First-principles data

In experiments on AlAu (β), the formation enthalpy is -77.4 kJ/mol. With LDA, we obtain for rhombohedral AlAu (space group R-3m) an energy of formation of -0.34 eV per atom.